We ran rev-vdW-DF2//r2SCAN+rVV10 on the reaction H* + H* → H2(g) (recombinative desorption) at neighbouring atoms of two dimers in one row (Si-H and Si-H) on strained Si(001)-2x1:H (−1.5% in-plane, negative for compression) (slab model with a 2.29 nm² lateral cell) (remark: r2SCAN+rVV10 missed its lab check on barriers) and found that its E_a is 2.09 eV, its barrier for the back reaction of the adsorbed products is -0.09 eV and its overall activation energy, largest rise from any state to a later one, with desorption included is 2.26 eV.
When the reaction Mo(CO)6 → MoC6O6* (in which the surface's Si-O bond parts) on dried a-SiO₂ substrate with strained Si exposed at the surface and free OH at 1.4 groups/nm² (1.45 nm² of surface per supercell) is calculated with r2SCAN+rVV10 (remark: this method missed its lab check on barriers; one patch of a glass that a learned potential made; the slab has a lower form), the transition-state energy relative to the adsorbed state is 1.40 eV and the E_TS − E(separated reactants) is 0.73 eV.